formula  space group  functional  result
SnVF₄  C2/c  r2SCAN+U  dE_g/dP 10.1 meV/GPa; calculated ∂Eg/∂(ln V) -0.58 eV; calculated volume deformation potential of the minimum direct band gap -0.82 eV; normalized volume derivative of the magnetic moment, (V/M)(dM/dV) 0.04; K 57.8 GPa
Mg₂Hf₃Ag₂  Cmmm  r2SCAN meta-GGA  volume-normalised absorption cross-section of a small spherical particle in water over 400–700 nm 14 μm²/μm³; volume-normalised absorption cross-section of a small spherical particle in water over 700–1350 nm 4.2 μm²/μm³